Simulation summary

Formula; Space group; System; Method; Electron affinity [eV]
SrSn2Se3; P-3m1; (10-10) slab, thickness t = 3.7 Å; WC; 4.09